DFT results

formula & symmetry & method & electron density of states mass [m_e] & effective density of conduction states at 300 K [per cm³] & distance to the next conduction band of its spin [eV] & hole mass [m_e] & hole density of states mass [m_e] & effective density of valence states at 300 K [per cm³] \\
\hline
Ca2InMoO6 (calcium indium molybdenum oxide) & C2/m, No. 12 & r²SCAN+U & 1.0 & 2.5e+19 & 0.29 & 11 & 17 & 1.7e+21 \\